Computed values

Zn2BiSbO6 [R3, #146] by DFT (r2SCAN) → elastic modulus c15 18.5 GPa
ordered Mg0.5Zn0.5S [Pmn2_1, #31] by DFT (r2SCAN) → elastic modulus c44 23.6 GPa, elastic modulus c55 24.1 GPa, elastic modulus c66 24.2 GPa
NaAs [P212121] by DFT (r2SCAN) → elastic modulus c11 49.8 GPa, elastic modulus c12 17.8 GPa, elastic modulus c13 16.9 GPa, elastic modulus c22 38.0 GPa, elastic modulus c23 16.5 GPa, elastic modulus c33 42.6 GPa
MgCdSe2 [I-42d] by r2SCAN+rVV10 and r2SCAN → elastic modulus c11 63.6 GPa, elastic modulus c12 46.5 GPa, elastic modulus c13 46.5 GPa, elastic modulus c33 64.5 GPa, elastic modulus c44 23.3 GPa, elastic modulus c66 23.4 GPa
VAg3Se3S [R3m, #160] by r2SCAN+rVV10 and r2SCAN → elastic modulus c11 33.2 GPa, elastic modulus c12 16.6 GPa, elastic modulus c13 22.5 GPa, elastic modulus c33 35.7 GPa, elastic modulus c44 12.8 GPa, elastic modulus c14 5.6 GPa
Ba2GeSi3O10 [P2_1, #4] by DFT (r2SCAN) → elastic modulus c44 34.3 GPa, elastic modulus c55 33.1 GPa, elastic modulus c66 30.1 GPa, elastic modulus c15 -0.4 GPa, elastic modulus c25 -0.4 GPa, elastic modulus c35 -2.0 GPa
TaK7As4 [Pmn2_1, #31] by r2SCAN+rVV10 and r2SCAN → elastic modulus c11 30.5 GPa, elastic modulus c12 17.8 GPa, elastic modulus c13 10.5 GPa, elastic modulus c22 39.6 GPa, elastic modulus c23 11.7 GPa, elastic modulus c33 30.1 GPa
AlZn2CuTe4 [I-42m, #121] by r2SCAN+rVV10 and r2SCAN → elastic modulus c11 77.8 GPa, elastic modulus c12 43.9 GPa, elastic modulus c13 44.7 GPa, elastic modulus c33 77.6 GPa, elastic modulus c44 35.4 GPa, elastic modulus c66 35.1 GPa
Ti3O3N2 [Cm, #8] by DFT (r2SCAN) → elastic modulus c46 0.7 GPa
ordered Hg0.25Cd0.75Se [Pmn2_1, #31] by r2SCAN+rVV10 and r2SCAN → elastic modulus c11 72.4 GPa, elastic modulus c12 47.5 GPa, elastic modulus c13 40.2 GPa, elastic modulus c22 72.5 GPa, elastic modulus c23 40.3 GPa, elastic modulus c33 83.5 GPa
AlInZnTe4 [I-4, #82] by r2SCAN+rVV10 and r2SCAN → elastic modulus c16 0.4 GPa
Ca2Al2O5 [Ima2] by DFT (r2SCAN) → elastic modulus c11 238 GPa, elastic modulus c12 139 GPa, elastic modulus c13 105 GPa, elastic modulus c22 276 GPa, elastic modulus c23 57.7 GPa, elastic modulus c33 285 GPa